PBEsol run on Cu3Pt [I4/mmm] finished: reflectance (589 nm) = 65.73 %, refractive index at 589 nm = 2.239, k (589 nm) = 3.955, k (193 nm) = 1.746